DFT results

NbSi2Ti2 in P4/mbm, under uniaxial strain of -3% in the [110] direction by HSE12s+SOC -> theoretical band gap 0.00 eV